First-principles data

the reaction MoBr4* → MoBr3* + Br* on Mo(110) precovered with 10.7 H per nm², 1.12 nm² cell; harmonic transition-state theory on r2SCAN+rVV10//rev-vdW-DF2 (remark: the same calculation in rev-vdW-DF2 missed its lab check on clean surfaces' barriers; it may split as it lands; may be too fast, as any rise to the separated fragments isn't counted); log10(k_f/s⁻¹) at 200 °C: 4.4; log10(k_f/s⁻¹) at 300 °C: 5.8; log10(k_f/s⁻¹) at 400 °C: 6.7
decomposition of adsorbed IrCl(CO)3 to adsorbed IrCl(CO)2 and adsorbed CO on Ir(111) with 21.3 preadsorbed B atoms per nm², 1.03 nm² cell; harmonic transition-state theory on RPBE//rev-vdW-DF2 (remark: the surface itself rearranges; an adsorbed state may be short-lived; the barrier may be too high, as the path starts above the reactants' lowest state; the search may have missed a lower arrangement of the layer; may be too fast, as any rise to the separated fragments isn't counted); log10(k_f/s⁻¹) at 200 °C: 10.0; log10(k_f/s⁻¹) at 300 °C: 11.0; log10(k_f/s⁻¹) at 400 °C: 11.8